Calculated properties

crystal; symmetry; system; functional; density of electronic states g(E) within roughly 0.4 eV on either side of the Fermi level [states/eV per atom]; spin polarization near EF [%]; max. atomic spin moment ms [Bohr magnetons]
Rh12CoNi3; P4/mmm; Ir on the Rh site (site 1 of 5), x_Ir = 8.33%; LDA (VWN); 1.544; 0.30; 1.468